DFT results

1. NaCaVF6 (P42nm): r²SCAN+U mean atomic volume 14 A^3/atom
2. Nb2GeB (P63/mmc): r2SCAN electric field gradient Vzz at Nb -0.23 ×10²¹ V/m², asymmetry parameter of the electric field gradient at Nb 0.00, magnitude of CQ(Nb) 1.80 MHz, maximum niobium nuclear quadrupole resonance (NQR) frequency 0.300 MHz, electric field gradient Vzz at Ge -14.3 ×10²¹ V/m², asymmetry parameter of the electric field gradient at Ge 0.00
3. Ca2Ni2Sn (Immm): r2SCAN imaginary part of the interband dielectric function at 0.5 eV 38, imaginary part of the interband dielectric function at 0.75 eV 32, imaginary part of the interband dielectric function at 1 eV 30, imaginary part of the interband dielectric function at 1.25 eV 20, imaginary part of the interband dielectric function at 1.5 eV 17, imaginary part of the interband dielectric function at 2 eV 12
4. tetragonal titanium indium germanide Ti₄InGe₇ (I4̄m2): r2SCAN electric field gradient Vzz at In -2.41 ×10²¹ V/m², asymmetry parameter of the electric field gradient at In 0.00, magnitude of CQ(In) 45.0 MHz, maximum indium nuclear quadrupole resonance (NQR) frequency 7.51 MHz
5. rhombohedral strontium tin iodide SrSn₃I₈ (R3̄m): r²SCAN+rVV10 convex hull distance ΔE_hull 7 meV/atom, cohesive energy 2.87 eV/atom, crystal density 4.79 g/cm³, formation energy with SOC -0.851 eV/atom
6. orthorhombic scandium aluminum tin nitride Sc₄AlSnN (Cmcm): r2SCAN average Sc Bader charge 1.50 e, average Al Bader charge -1.96 e, average Sn Bader charge -2.05 e, average N Bader charge -1.99 e
7. tetragonal CoMg₂H₅: r²SCAN + SOC VB spin splitting 0.00 meV, valence-band spin-splitting coefficient α 0.00 eV Å, spin splitting ΔCB 0.00 meV, spin-splitting parameter α of the conduction band 0.00 eV Å
8. orthorhombic TlLiTeSe₃ (Cmcm): r²SCAN+rVV10 intraband plasma frequency 2.28 eV, Fermi-surface rms average of vF 6.04 ×10⁵ m/s, product of electrical resistivity ρ and carrier mean free path λ 69.7 ×10⁻¹⁶ Ω m², ħω_p,min 0.97 eV, ħω_p (max) 3.55 eV, figure of merit ρλ along the optimal transport axis 36.9 ×10⁻¹⁶ Ω m²
9. orthorhombic intermetallic LaMnRu (Imma): r2SCAN volume-specific absorption cross-section σ_abs/V of a small sphere in H₂O (400–700 nm) 12 μm²/μm³, volume-specific absorption cross-section σ_abs/V of a small sphere in H₂O (700–1350 nm) 4.4 μm²/μm³
10. monoclinic C₁₄H₁₀CdN₆O₆ (C2/c): r²SCAN+rVV10 Cd 4d PDOS per atom integrated over occupied states 10, VBM-referenced center of mass of the occupied Cd 4d partial DOS -6.23 eV, C 2p PDOS per atom integrated over occupied states 2.6, VBM-referenced center of mass of the occupied C 2p partial DOS -5.09 eV, O 2p PDOS per atom integrated over occupied states 4.5, VBM-referenced center of mass of the occupied O 2p partial DOS -3.01 eV
11. orthorhombic KGdCO₃F₂ (Fddd): r2SCAN energy separation between the spin-up and spin-down valence band maxima 0.04 eV, opposite-spin conduction band edge above the CBM 0.99 eV
12. orthorhombic rubidium gadolinium copper selenide RbGd₂CuSe₄ (Cmcm): r²SCAN+rVV10 elastic constant C44 20.5 GPa, elastic constant C55 27.1 GPa, elastic constant C66 41.1 GPa
13. tetragonal copper aluminum germanide Cu₁₂Al₃Ge (P4/mmm): r2SCAN color coordinate L* 82, CIELAB a* 13, b* value 11, CIELAB chroma 17
14. tetragonal intermetallic Y₂CuAl₈ (P4/mmm): r2SCAN ρλ along the worst axis 26.5 ×10⁻¹⁶ Ω m²
15. monoclinic calcium silver silicide Ca₂AgSi₂ (C2/m): r2SCAN average imaginary part of the interband relative permittivity (800–2500 nm) 9.6
16. tetragonal intermetallic HfPtCu (I4mm): r2SCAN real part of the relative permittivity at 633 nm 10, absorptive part ε2 of the complex permittivity for 633 nm light 13
17. monoclinic strontium calcium antimonide SrCaSb₄ (Pm): r²SCAN+rVV10 color coordinate L* 78, CIELAB a* -2, b* value 0.00, CIELAB chroma 2
18. HfFePt2 (P4/mmm): r2SCAN real part of the relative permittivity at 633 nm 10, absorptive part ε2 of the complex permittivity for 633 nm light 31
19. monoclinic francium potassium fluoride FrKF₄ (C2/c): r2SCAN average Fr Bader charge 0.98 e, average K Bader charge 0.91 e, average F Bader charge -0.47 e
20. RbPuBrCl3 (C2/m): HSE06 theoretical Eg 3.3 eV
21. EuYbH2Br2 (P4mm): HSE06 theoretical smallest valence-to-conduction band separation at the same k-point 2.54 eV
22. orthorhombic intermetallic PtSn₂ (Pnnm): r2SCAN imaginary part of the interband dielectric function at 3 eV 18, imaginary part of the interband dielectric function at 5 eV 6.4
23. trigonal sodium silver indium bromide NaAgInBr₆ (P312): r²SCAN+rVV10 silver site moment 0.30 μB, bromine site moment 0.09 μB
24. trigonal calcium magnesium copper phosphide CaMgCu₂P₂ (P3̄m1): HSE06 theoretical Eg 0.2 eV
25. KAgYCl5 (C2/c): r²SCAN+rVV10 average K Bader charge 0.88 e, average Ag Bader charge 0.60 e, average Y Bader charge 2.19 e, average Cl Bader charge -0.73 e
26. SrAg3Au (I4mm): r2SCAN D(EF) 0.41 per eV per atom
27. cubic intermetallic ScMg₃Pd₂ (Fd3̄m): r2SCAN E_form -0.6 eV/atom
28. C12H10ClF3O3 (P-1): r²SCAN + SOC VB spin splitting 0.00 meV, valence-band spin-splitting coefficient α 0.00 eV Å, spin splitting ΔCB 0.00 meV, spin-splitting parameter α of the conduction band 0.00 eV Å
29. C3H4N6O (P21/c): r²SCAN+rVV10 electric field gradient Vzz at O -23.3 ×10²¹ V/m², asymmetry parameter of the electric field gradient at O 0.36, magnitude of CQ(O) 14.4 MHz, maximum oxygen nuclear quadrupole resonance (NQR) frequency 4.23 MHz
30. Pb2Nb2O3(SeO3)4 (C2/c): r²SCAN shifted to the HSE06 gap long-wavelength limit of the optical refractive index n∞ 2.04, high-frequency dielectric constant 4.17, index of refraction n for 589 nm light 2.10, zero-frequency electronic birefringence Δn(0) 0.058, refractive-index anisotropy at 589 nm 0.066, Abbe number 23
31. orthorhombic intermetallic Fe₃Pt₂ (Fdd2): r2SCAN average Fe Bader charge 0.63 e, average Pt Bader charge -0.94 e
32. rhombohedral GaCdAsS (R3m): r2SCAN ab-plane hole mass 0.31 m0, effective mass of holes in the c direction 1.8 m0